Simulation summary

r²SCAN run on Na5Y4Si4O16F in I-4 finished: formation energy = -3.2 eV per atom
the study of adsorption in HSE06 (starting from r²SCAN's structures) run on Sr5Ni2Bi in I4/mcm, (001) surface finished: adsorption energy of H by HSE06 = -0.849 eV, adsorption energy of CO by HSE06 = -1.90 eV, adsorption energy of H less that of CO by HSE06 = 1.06 eV
r²SCAN+U, at 300 K with vibrations run on Ni2Mn3O8 in C2/m finished: volume at 300 K with vibrations by r2SCAN+U = 10.08 Å³ per atom
r²SCAN run on Y7HfPd8Bi8 in F-43m, (310) surface finished: surface energy = 1.1 J/m²
r²SCAN run on MgHgTe2 in R3m finished: calculated band gap = 0.6 eV
r²SCAN run on Ce2(CN2)N2 in P-3m1 finished: net magnetic moment = 0.0 μB per atom
RPBE run on HgSnAs2 in I-42d, (100) surface finished: ionization potential = 4.8 eV
r²SCAN run on YCu5Sn in Pnma finished: bulk modulus = 119 GPa
HSE run on BiCd4O(BO3)3 in Cm finished: calculated least direct gap = 4.20 eV
r²SCAN+rVV10 run on MnIn3Al8Sb12 in P1 finished: formation energy = -0.2 eV per atom
r²SCAN run on MgGaH5 in Pnma finished: volume = 12 Å³ per atom
r²SCAN+rVV10 run on Er5Au2Bi in I4/mcm finished: volume = 26 Å³ per atom
r²SCAN run on Pd5Ag2Bi in I4/mmm finished: surface energy of the lowest termination of the easiest face = 0.93 J/m², work function of the lowest termination of the easiest face = 4.54 eV
r²SCAN run on Sc4Pd2In5 in P2/m finished: net magnetic moment = 0.0 μB per atom
HSE06+D3 run on ordered Mg0.5Hg0.5B2C8N8 in P-3m1 finished: calculated band gap with spin-orbit coupling = 6.30 eV, density = 1.87 g/cm³, energy above competing phases = 638 meV/atom
r²SCAN run on LaOs2Si2 in I4/mmm finished: density = 10.64 g/cm³, energy above competing phases = -114 meV/atom, cohesive energy = 6.66 eV/atom, states at Fermi level = 0.42 per eV per atom